Calculated properties

According to DFT-r2SCAN, BaMo3O10 (P21/c) has an energy above hull of 6 meV/atom, a cohesive energy of 5.74 eV/atom and a density of 5.00 g/cm³.
At the DFT-r2SCAN level, Y5AuIn4 (P4/mmm, tetragonal) shows a log moment slope with log volume of -0.55 and a hydrostatic bulk modulus of 65.6 GPa.
At the DFT-r2SCAN level, LiAc2TcO6 (P21/c, monoclinic) shows an electron effective mass of 6.20 electron masses.
At the DFT-r2SCAN level, K3GdSb2O6 (P-3m1, trigonal) shows an electron density of states mass of 0.93 m_e, an effective density of conduction states at 300 K of 2.2e+19 per cm³, a distance to the next conduction band of its spin of 1.04 eV, a distance to the conduction bottom of the other spin of 0.03 eV, a hole mass of 1.2 m_e and a hole density of states mass of 0.74 m_e.
At the DFT-HSE06 level, SrPb2O2Se (P21/m, monoclinic) shows a calculated least direct gap of 2.78 eV, a calculated band gap with spin-orbit coupling of 2.41 eV and a calculated least direct gap with spin-orbit coupling of 2.51 eV.
According to DFT-r2SCAN, BaGa4Ge3 (P4/mmm, tetragonal) has a volume of 22 Å³ per atom.
At the r²SCAN+rVV10 level, V3InSb5 (P6/mmm, hexagonal) (remark: elastically unstable) shows an elastic constant (C11) of 122 GPa, an elastic constant (C12) of 63.0 GPa, an elastic constant (C13) of 9.2 GPa, an elastic constant (C33) of 54.9 GPa and an elastic constant (C44) of -9.5 GPa.
According to DFT-r2SCAN, GdBe13 (Fm-3c, cubic) has an elastic constant (C11) of 303 GPa, an elastic constant (C12) of 17.1 GPa and an elastic constant (C44) of 124 GPa.
At the DFT-r2SCAN level, Ti4CrCo10Ge5 (R-3m) shows a mean Bader basin volume (Ti) of 9.0 Å³, a mean Bader basin volume (Cr) of 10.0 Å³, a mean Bader basin volume (Co) of 12.3 Å³ and a mean Bader basin volume (Ge) of 14.4 Å³.
At the DFT-r2SCAN level, TaMnCo4 (F-43m, cubic) shows a plasma frequency of 3.78 eV, a rms Fermi velocity of 2.85 ×10⁵ m/s, a resistivity times mean free path of 10.9 ×10⁻¹⁶ Ω m² and a spin polarisation of current of 27 %.
According to DFT-r2SCAN, HfTaN (C2/m) has an interband ε2 (0.5 eV) of 45, an interband ε2 (0.75 eV) of 37, an interband ε2 (1 eV) of 36, an interband ε2 (1.25 eV) of 33, an interband ε2 (1.5 eV) of 28 and an interband ε2 (2 eV) of 19.
According to r²SCAN+rVV10, Rb3Pu3TaSe8 (R-3m) has a site moments (Pu) of 4.86 μB and a site moments (Ta) of 0.55 μB.
At the DFT-r2SCAN level, Ta3CoAl2N (Fd-3m) shows an electrons per atom (filled shells, Ta 5d) of 3.9, a band centre from the Fermi level (filled shells, Ta 5d) of -3.05 eV, an electrons per atom (filled shells, Co 3d) of 7.9, a band centre from the Fermi level (filled shells, Co 3d) of -2.10 eV, an electrons per atom (filled shells, Al 3p) of 2.4 and a band centre from the Fermi level (filled shells, Al 3p) of -3.73 eV.
At the DFT-r2SCAN level, NiCu3Al2 (Cmmm, orthorhombic) shows a nearest neighbours (Ni–Al) of 2.43 Å and a nearest neighbours (Cu–Cu) of 2.53 Å.
At the DFT-r2SCAN level, Rb2ZrSi2O7 (P21/m, monoclinic) shows an electron effective mass of 1.40 electron masses.
At the DFT-r2SCAN level, RbZn2In2F7 (R32, rhombohedral) shows an electron density of states mass of 2.9 m_e, an effective density of conduction states at 300 K of 1.2e+20 per cm³, a distance to the next conduction band of 1.61 eV, a hole mass of 0.73 m_e, a hole density of states mass of 0.79 m_e and an effective density of valence states at 300 K of 1.8e+19 per cm³.
According to DFT-r2SCAN, AlAs3O9 (Cc) has an elastic constant (C46) of 2.8 GPa.
According to r²SCAN+rVV10, SrCaZn2Bi4 (I4mm, tetragonal) has a states at the Fermi level per eV per atom of its element (Sr 4d) of 0.17, a states at the Fermi level per eV per atom of its element (Ca 3d) of 0.16, a states at the Fermi level per eV per atom of its element (Zn 3d) of 0.002, a states at the Fermi level per eV per atom of its element (Bi 6s) of 0.009 and a states at the Fermi level per eV per atom of its element (Bi 6p) of 0.21.
At the DFT-r2SCAN level, La2Ni4SnP3 (P-4m2, tetragonal) shows an interband ε2 (3 eV) of 11 and an interband ε2 (5 eV) of 8.9.
According to DFT-r2SCAN, SrIr2Zn3 (P6/mmm, hexagonal) has a states at Fermi level with spin-orbit coupling of 0.44 per eV per atom.
According to DFT-r2SCAN, Eu5O4(SeO3)2Br3 (C2/m) has a mean Bader basin volume (Eu) of 15.6 Å³, a mean Bader basin volume (Se) of 15.1 Å³, a mean Bader basin volume (Br) of 35.8 Å³ and a mean Bader basin volume (O) of 13.6 Å³.
According to DFT-r2SCAN, ZrMnCoP2 (I-4m2) has a magnetic moment of 0.0 μB per atom.
According to DFT-r2SCAN, BaYCuS3 (Cmcm, orthorhombic) has an electron mass (along a) of 0.37 m_e, an electron mass (along b) of 0.84 m_e and an electron mass (along c) of 0.97 m_e.
According to r²SCAN+U, SrCuZn(PO4)2 (P-1, triclinic) has a mean Bader basin volume (Sr) of 16.9 Å³, a mean Bader basin volume (Cu) of 9.1 Å³, a mean Bader basin volume (Zn) of 9.6 Å³, a mean Bader basin volume (P) of 2.8 Å³ and a mean Bader basin volume (O) of 13.8 Å³.
According to r²SCAN+rVV10, FrGaSe2 (C2/c, monoclinic) has an energy above hull of 0.0 meV/atom, a density of 5.44 g/cm³ and a formation energy with spin-orbit coupling of -1.131 eV/atom.
According to DFT-r2SCAN, La2Rh3Sn5 (Ibam, orthorhombic) has a states at Fermi level with spin-orbit coupling of 0.49 per eV per atom.
According to DFT-r2SCAN, Mg2TiZn6 (P6/mmm, hexagonal) has a nearest neighbours (Zn–Zn) of 2.48 Å, a nearest neighbours (Ti–Zn) of 2.88 Å and a nearest neighbours (Mg–Zn) of 2.91 Å.
At the DFT-r2SCAN level, Ta5Mo4Pt (P4/mmm) shows a resistivity times mean free path along worst axis of 17.8 ×10⁻¹⁶ Ω m².
At the r²SCAN shifted to the HSE06 gap level, LiCa2HgF8 (P-1) shows a refractive index at long wavelengths of 1.74, an electronic permittivity of 3.04, a refractive index at 589 nm of 1.87, a birefringence at long wavelengths of 0.393, a birefringence at 589 nm of 0.739 and an onset of direct absorption at 1 per μm of 1.93 eV.
At the r²SCAN+U level, Cs3VCl6·4H2O (Immm, orthorhombic) shows a magnetisation of 0.052 T.
According to r²SCAN+rVV10, BaSrGaGeN (P21/m, monoclinic) has a quadrupole coupling size (N) of 1.17 MHz and a highest NQR line (N) of 1.08 MHz.
According to DFT-r2SCAN, NiRuZnGe (F-43m, cubic) has an electrons per atom (filled shells, Ge 4s) of 1.4, a band centre from the Fermi level (filled shells, Ge 4s) of -10.34 eV, an electrons per atom (filled shells, Ge 4p) of 3.1 and a band centre from the Fermi level (filled shells, Ge 4p) of -5.08 eV.